First-principles data

corundum-type indium oxide, (0001)-oriented surface, 7.4 Å film
functional: RPBE
CBM depth below vacuum: 4.93 eV
experimental value: In2O3 (Ia-3): electron affinity = 4.5 eV

TiPtSi (F-43m), Au substituting for Pt, 1 in 8
functional: DFT (PBE)
calculated widest gap in the density of states around E_F: 0.901 eV
calculated E_LUMO − E_HOMO: 0.000 eV

ordered Hf0.5Ti0.5O2 (P-421m), (001)-oriented surface, 18.5 Å film
functional: revPBE
remark: doubtful: it includes the strain energy of another functional's geometry
surface energy σ: 1.55 J m-2

Hf2PtNiSn2 (R3m)
functional: PET-OMat-S (machine-learned potential)
atomic volume: 20.4 Å^3/atom

TaWS4 (Cm)
functional: PBE+D3(BJ)
wavenumber of the lowest-lying optical phonon at the Brillouin zone centre (negative if imaginary): 116.3 cm⁻¹

BiScSb2Se2Te4, freestanding sheet
functional: DFT (PBEsol)
calculated band gap: 0.80 eV

titanium disulfide (P-3m1)
functional: DFT-LDA
DOS within ~0.4 eV of E_F: 0.231 states/eV per atom

SnGe3S2Se2 (Pm), sheet, 2 layers
functional: rVV10
cleaving energy: 0.58 J m-2